Simulation summary

Within hybrid DFT (HSE06), La2Pt3AgSi4 in P-4m2 is found to have a DOS near E_F (about ±0.4 eV) of 0.348 states/eV per atom, a Hill shear modulus of 69.96 GPa, an isotropic Young's modulus in the Voigt–Reuss–Hill (VRH) scheme of 180.4 GPa, a C11 of 242.1 GPa, a C12 of 75.00 GPa and a C13 of 106.7 GPa. Within LAK, the AuPSr(11-20) surface in P63/mmc (4.3 Å film) is found to have an ionization energy of 3.65 eV. Within SOGGA, the Al3Co2Cu(110) surface in P4/mmm (4.0 Å film) (remark: doubtful) is found to have a near-E_F spin polarization of -33.01 %. Within DFT-LDA, the MgRhSi2(010) surface in Cmcm (8.9 Å film) (remark: doubtful: it includes the strain energy of another functional's geometry) is found to have an E_surf of 1.42 J/m^2. Within PET-MAD-S 1.6 (machine-learned potential), the AgGa2Pt2(100) surface in P4/mbm (11.1 Å film) is found to have an E_surf of 1.44 J/m^2. Within DFT (PBEsol), a neutral vacancy on the Y sublattice (next to 3 As, 2 Bi and 1 Se) in As2BiSeY4 in P2/m (32-atom cell, from the pure elements) is found to have a formation energy of 3.61 eV. Within vdW-DF3-opt1, Pd substituting for As in Cu3AsS4 in I-42m (1 in 4) is found to have a DOS near E_F (about ±0.4 eV) of 0.410 states/eV per atom. the Hf2Ir2La(100) surface in I4/mmm (4.5 Å film) was studied in mTASK, where its work function equals 2.91 eV. Within hybrid DFT (HSE06), the (11-20) surface of RbCoBiCl6 in P312 (10.0 Å film) is found to have an ionization energy of 7.36 eV. An ultrathin sheet of O3Sn2 in R-3 (2 layers) was studied in rVV10, where its m_h* (harmonic average over directions) equals 3.816 m_e. A neutral Pt vacancy (next to 1 S, 3 Se and 2 Te) in Pt4SSe5Te2 in Pm (24-atom cell, from the pure elements) was studied in r2SCAN+rVV10 (remark: doubtful: it includes the strain energy of another functional's geometry), where its formation energy equals 2.83 eV. the Ir3Y2Zr(10-10) surface in P63/mmc (4.9 Å film) was studied in HSEsol, where its work function equals 3.23 eV. A neutral vacancy on the Ir sublattice (6-fold site) in Ir3Ni5Si8 in Cm (32-atom cell) was studied in r2SCAN+rVV10, where its DOS near E_F (about ±0.4 eV) equals 0.230 states/eV per atom. CoNi3Pt in R3m was studied in EAM (force field), where its lowest zone-center optical phonon frequency (negative if imaginary) equals 57.82 cm⁻¹. Within HISS, the Hf4Rh3Ru(100) surface in I4/mmm (4.5 Å film) is found to have a DOS near E_F (about ±0.2 eV) of 0.491 states/eV per atom. Within GAM, a neutral Cu interstitial in Sr3Rh2Cu in R-3c (24-atom cell, from the pure elements) (remark: doubtful: it includes the strain energy of another functional's geometry) is found to have a formation energy of 0.30 eV. A Ni substitutional on Cu (site 3 of 3) in Cu2IrMg3 in P-3m1 (1 in 12) was studied in SevenNet-l3i5 (machine-learned potential), where its substitutional energy equals -0.11 eV. Sr2BeP2 in Cmc21 was studied in DFT (r2SCAN), where its cell length a equals 3.990 angstrom, its cell length b equals 17.04 angstrom and its c-axis length equals 7.295 angstrom. C4NbTa2W in P4mm was studied in PBEsol+DMFT, where its largest long-lived d-shell local moment in the paramagnetic state equals 0.056 μ_B, its maximum equal-time d-shell moment equals 1.651 μ_B and its quasiparticle mass renormalisation equals 1.014. the Al4Cu3(11-20) surface in R-3m (7.0 Å film) was studied in hybrid DFT (HSE06), where its work function equals 4.39 eV. Within hybrid DFT (HSE06), Mo3Se4Te4V in P3m1 (remark: doubtful: it includes the strain energy of another functional's geometry) is found to have an enthalpy of formation of -0.55 eV/atom. Al2Co in P4/mmm was studied in DFT (PBEsol), where its DOS near E_F (about ±0.4 eV) equals 0.450 states/eV per atom. the C3Nb4V2(10-10) surface in P31m (18.2 Å film) was studied in DFT (PBEsol), where its E_surf equals 3.28 J/m^2. As2ScY2 in P4/mbm was studied in HSEsol, where its DOS near E_F (about ±0.4 eV) equals 0.573 states/eV per atom.